{"formula": "Cu4 Mo1 Pt5", "sg": "P4/mmm", "case": "(001) in-plane biaxial strain of +2%", "xc": "DFT-LDA", "mean density of states in a window of roughly ±0.2 eV centred on EF [states/eV per atom]": 0.789}